Compound & Symmetry & Case & Theory & Remark & Result \\
\hline
In$_5$Cu$_{10}$B$_5$Se$_{18}$Br$_2$ & P1 & widely separated impurity pair & optPBE-vdW & doubtful: it includes the strain energy of another functional's geometry & interaction energy of the pair (negative for attraction) -0.941 eV \\
ordered WSe$_{1.5}$Te$_{0.5}$ & P2/m & As-on-Te substitution, substituted fraction x = 1/4 & LDA & doubtful & net spin moment of the cell 0.001 μB; largest spin moment on one atom 0.001 μB \\
Zr$_3$Y$_5$N$_8$ & R$\bar{3}$m & neutral N vacancy defect (next to 4 Y and 2 Zr), supercell size: 32 atoms & r²SCAN & - & mean outward shift of the defect site's first shell of neighbours 0.056 Å; largest shift of a host atom 0.105 Å \\
La8AgSn2 & C2/m & - & PBEsol & - & bulk modulus 37 GPa \\
ScLuO$_3$ & P6$_3$/mmc & Y-on-Sc substitution, substituted fraction x = 1/6 & HSE06 & - & calculated widest gap near the Fermi level 4.798 eV; calculated gap between filled and empty levels 4.798 eV \\
K2NiF6 & Fm-3m & (110) surface, 5.7 Å film & r²SCAN+rVV10 & - & ionization potential 8.56 eV \\
Sn$_3$Zr$_5$C & P6$_3$/mcm & Sb-on-Sn substitution, substituted fraction x = 1/12 & HSE06 & - & density of states within about 0.4 eV of the Fermi level 0.431 states/eV per atom \\
SnNaF$_2$Cl & P2$_1$/m & - & PET-MAD-S 1.6 (machine-learned potential) & - & volume 19.2 Å³/atom \\
Ta$_2$WTi$_2$C$_5$ & R3m & - & HSE06 & - & density of states within about 0.4 eV of the Fermi level 0.244 states/eV per atom \\
CaIrCoSi2 & I-4m2 & - & PBEsol & - & formation energy -0.81 eV/atom \\
AlAu$_4$ & I4/m & - & PBEsol & - & density of states within about 0.2 eV of the Fermi level 0.289 states/eV per atom \\
Mo$_2$VC$_2$ & R$\bar{3}$m & - & PET-OMat-S (machine-learned potential) & - & volume 11.1 Å³/atom \\
LaRhPdP2 & P4/nmm & - & LDA & - & calculated band gap 0.00 eV \\
CuNi & I4$_1$/amd & (001)-oriented surface, film thickness 8.7 Å & PBEsol & - & surface energy 2.32 J/m2 \\
Sn$_2$TaS$_4$Se$_2$ & C2/m & - & rVV10 & - & density of states within about 0.2 eV of the Fermi level 0.277 states/eV per atom; shear modulus (Hill average) 20.27 GPa; Young's modulus (Hill average) 51.14 GPa; Poisson's ratio (Hill average) 0.262 \\
MnSb$_4$Se$_7$ & C2/m & neutral Sb vacancy defect (6-fold site), supercell size: 36 atoms & r²SCAN+rVV10 & not the ground state; doubtful: the moment doesn't fit the electron count, so bands are partly filled on this k-mesh & net spin moment of the cell 12.5 μB; largest spin moment on one atom 4.205 μB \\
CaS2 & Immm & - & HISS & - & bulk modulus 50 GPa \\
Cd$_2$RaP$_2$ & P$\bar{3}$m1 & (11$\bar{2}$0)-oriented surface, film thickness 4.4 Å & N12-SX & - & calculated band gap 1.62 eV \\
Sb$_2$Se$_2$Te & R3m & Cl-on-Te substitution, substituted fraction x = 1/7 & r²SCAN+D3(BJ) & - & calculated widest gap near the Fermi level 0.588 eV; calculated gap between filled and empty levels 0.000 eV \\
Ni2Cu & I41/amd & (001) surface, 15.7 Å film & HISS & doubtful & work function 4.06 eV \\
Ag$_2$Pd & I4/mmm & (001)-oriented surface, film thickness 11.8 Å & HSE06 & doubtful & work function 4.16 eV \\
NbHfN$_2$ & P$\bar{6}$m2 & Ta-on-Nb substitution (site 1 of 2), substituted fraction x = 1/12 & r²SCAN & - & substitution energy 0.10 eV \\
Al$_5$Ag$_4$ & I4/mmm & - & EAM (force field) & - & bulk modulus 104 GPa \\
NbTiGe & P$\bar{6}$2m & - & BEEF-vdW & - & density of states within about 0.2 eV of the Fermi level 0.777 states/eV per atom \\
Pt$_2$Fe & P6$_3$/mmc & (11$\bar{2}$0)-oriented surface, film thickness 8.6 Å & MEAM (force field) & - & surface energy 2.18 J/m2 \\
MnSr$_2$O$_3$Cl & P4/nmm & (100)-oriented surface, film thickness 5.8 Å & r²SCAN & - & largest spin moment on one atom 3.403 μB \\
ordered Sr$_{0.2}$Ca$_{0.8}$S & C2/m & (110)-oriented surface, film thickness 11.4 Å & WC & - & calculated band gap 2.16 eV \\
Pd$_4$PtTa$_2$ & C2/m & - & r²SCAN & - & volume 15.5 Å³/atom \\
CrS$_2$ & R3m & free-standing 2D crystal, 3-layer & HSE06+D3 & - & cleavage energy 0.35 J/m2 \\
CoCl$_3$ & - & neutral Co vacancy defect in a sheet, supercell size: 32 atoms & r²SCAN+rVV10 & doubtful: the cell isn't fully relaxed & electron affinity 7.24 eV \\
Cu$_2$CaAs$_2$ & P$\bar{3}$m1 & (11$\bar{2}$0)-oriented surface, film thickness 4.0 Å & PBEsol & - & surface energy 0.72 J/m2 \\
Ti2Rh3 & I4/mmm & (001) surface, 7.5 Å film & r²SCAN & - & calculated band gap 0.00 eV \\